Within DFT (PBE), the (10-10) facet of w-aluminum nitride (5.4 Å film) is found to have an average nearest-neighbour interatomic distance of 1.802 Å, a slab thickness between the outermost nuclei of 3.518 Å and a shortest interatomic contact of 1.780 Å.

Within DFT (PBEsol), the (110) surface of Co3Pd2 (I4/mmm) (3.7 Å film) is found to have an average nearest-neighbour interatomic distance of 2.355 Å, a slab thickness between the outermost nuclei of 1.995 Å and a shortest interatomic contact of 2.238 Å.

The (100) facet of tetragonal SrCu<sub>2</sub>Ge<sub>2</sub> (I4/mmm) (8.4 Å film) was studied in DFT (PBEsol), where its average nearest-neighbour interatomic distance equals 2.560 Å, its slab thickness between the outermost nuclei equals 6.726 Å and its shortest interatomic contact equals 2.404 Å.

Within PBE+D3(BJ), a 2D sheet of monoclinic ZrSnS<sub>2</sub>Se<sub>2</sub> (Pm) (1 layer) is found to have an average nearest-neighbour interatomic distance of 2.580 Å, a separation of the outermost nuclei along the surface normal of 3.134 Å, an a of 3.676 Å and a lattice parameter b of 6.566 Å.

The (11-20) facet of trigonal ordered CdBeS<sub>1.5</sub>Te<sub>0.5</sub> (P3m1) (5.9 Å film) was studied in DFT (PBE), where its average nearest-neighbour interatomic distance equals 2.271 Å, its slab thickness between the outermost nuclei equals 5.211 Å and its shortest interatomic contact equals 2.026 Å.

The (11-20) facet of rhombohedral Li<sub>2</sub>MgSnGe<sub>2</sub> (R3m) (4.5 Å film) was studied in DFT (PBE), where its average nearest-neighbour interatomic distance equals 2.682 Å, its slab thickness between the outermost nuclei equals 2.790 Å and its shortest interatomic contact equals 2.624 Å.

Within DFT (PBEsol), the (100) facet of orthorhombic CoNiAl<sub>2</sub> (Pmma) (6.1 Å film) is found to have an average nearest-neighbour interatomic distance of 2.414 Å, a slab thickness between the outermost nuclei of 4.320 Å and a shortest interatomic contact of 2.374 Å.

Within DFT (PBE), the (11-20) facet of trigonal Au<sub>3</sub>AgIn (P3m1) (6.9 Å film) is found to have an average nearest-neighbour interatomic distance of 2.780 Å, a slab thickness between the outermost nuclei of 5.025 Å and a shortest interatomic contact of 2.742 Å.

Within DFT (PBEsol), the (100) facet of orthorhombic Cs<sub>2</sub>S<sub>3</sub> (dicesium trisulfide) (Cmc2<sub>1</sub>) (15.1 Å film) is found to have an average nearest-neighbour interatomic distance of 2.598 Å, a slab thickness between the outermost nuclei of 14.38 Å and a shortest interatomic contact of 2.062 Å.

The (10-10) surface of w-BN (P63mc) (6.6 Å film) was studied in r2SCAN meta-GGA, where its average nearest-neighbour interatomic distance equals 1.419 Å, its slab thickness between the outermost nuclei equals 6.904 Å and its shortest interatomic contact equals 1.419 Å.

Within DFT (PBE), the (110) facet of cubic MgO (magnesium oxide) (F-43m) (6.5 Å film) is found to have an average nearest-neighbour interatomic distance of 1.923 Å, a slab thickness between the outermost nuclei of 4.791 Å and a shortest interatomic contact of 1.885 Å.

Within DFT (PBE), the (11-20) surface of GeSi2C2Sn (P3m1) (5.3 Å film) is found to have an average nearest-neighbour interatomic distance of 1.981 Å, a slab thickness between the outermost nuclei of 4.889 Å and a shortest interatomic contact of 1.668 Å.

A (111) film of Ni3Ga (about 8 Å thick, with Al for the outermost Ga) was studied in DFT (PBEsol), where its average nearest-neighbour interatomic distance equals 2.454 Å, its separation of the outermost nuclei along the surface normal equals 6.222 Å and its first-neighbor distance from a substitutional site to the film's host atoms equals 2.498 Å.

Within r2SCAN meta-GGA, the (001) facet of monoclinic ordered Zr<sub>0.5</sub>Ti<sub>0.5</sub>Si<sub>2</sub> (C2/m) (7.2 Å film) is found to have an average nearest-neighbour interatomic distance of 2.478 Å, a slab thickness between the outermost nuclei of 5.481 Å and a shortest interatomic contact of 2.330 Å.

The (100) surface of Cd4HgTe5 (I-4) (5.1 Å film) was studied in DFT (PBEsol), where its average nearest-neighbour interatomic distance equals 2.704 Å, its slab thickness between the outermost nuclei equals 4.328 Å and its shortest interatomic contact equals 2.655 Å.

Within DFT-LDA, the (110) facet of tetragonal ordered PbS<sub>0.5</sub>Se<sub>0.5</sub> (P4/mmm) (8.9 Å film) is found to have an average nearest-neighbour interatomic distance of 2.869 Å, a slab thickness between the outermost nuclei of 5.885 Å and a shortest interatomic contact of 2.792 Å.